- YLuC3N6 (R3): MACE-MPA-0 (machine-learned potential) formation energy per atom -0.88 eV per atom